1. cubic ordered Cd0.75Zn0.25O (P-43m), +1% biaxial strain in the (110) plane: MACE-MPA-0+D3(BJ) (machine-learned potential) lowest optical phonon at the zone centre (negative if imaginary) 68.82 cm⁻¹
2. orthorhombic Lu3ScS3O4 (Amm2): DFT-r2SCAN static dielectric constant 21.1
3. tetragonal CaHfGa (P4/nmm): DFT-HSE06 calculated band gap 0.00 eV
4. rhombohedral RbYIn2I6 (R3): DFT-PBEsol lowest optical phonon at the zone centre (negative if imaginary) 24.32 cm⁻¹, mean electronic relative permittivity 4.752, long-wavelength refractive index (mean over directions) 2.180